With HSE06 ΔSCF on r2SCAN geometries, we obtain for an In atom (neighbours O at 2.07, 2.07, 2.11 and 2.20 Å; nearest metal Ga at 3.21 Å; 2.62 Å from the defect) at an O vacancy (charge +2; the missing O was bonded to 3 In; nearest metals In at 2.4 Å, In at 2.6 Å, In at 2.9 Å, Zn at 3.1 Å and In at 4.0 Å) in low-density a-InGaZnO4 (ρ = 4.75 g/cm³) (remark: not checked against measurements; a learned potential made the glass; without the cell's charged background, about 0.2 eV higher per unit of positive charge) an In 3d XPS binding energy shift vs. the mean over In atoms in the defect-free film of 0.82 eV.